Simulation summary

BaCaCu$_4$O$_4$ in #119; MACE-MPA-0+D3(BJ) (machine-learned potential) (remark: doubtful: the cell and its end members may not have kept one structure); mixing enthalpy with respect to I41/amd CaCu$_2$O$_2$ and I41/amd BaCu$_2$O$_2$: 37.83 meV atom⁻¹